First-principles data

We ran r²SCAN+rVV10 on C20H12N4S4 (space group P-1) and found that its formation enthalpy is 0.11 eV atom⁻¹.

When Sc4In2CN (space group P-3m1) is calculated with r2SCAN meta-GGA, the formation enthalpy is -1.00 eV atom⁻¹.

When Zn8Cu4La (space group I4/mmm) is calculated with r2SCAN meta-GGA, the formation enthalpy is -0.20 eV atom⁻¹.

When C16H15NO3 (space group P-1) is calculated with r²SCAN+rVV10, the formation enthalpy is -0.15 eV atom⁻¹.

When Eu2CaAsCl3 (space group P4/mmm) is calculated with r²SCAN+rVV10, the formation enthalpy is -2.32 eV atom⁻¹.

We ran r²SCAN+rVV10 on potassamide (KNH2) (space group P21/m) and found that its formation enthalpy is -0.45 eV atom⁻¹. In the lab, it shows a formation enthalpy of -128.9 kJ/mol (single crystal, 298 K).

When RbYN4H8 (space group C2/c) is calculated with r2SCAN meta-GGA, the formation enthalpy is -0.62 eV atom⁻¹.

When Cs2PdClF3 (space group Amm2) is calculated with r2SCAN meta-GGA, the formation enthalpy is -2.20 eV atom⁻¹.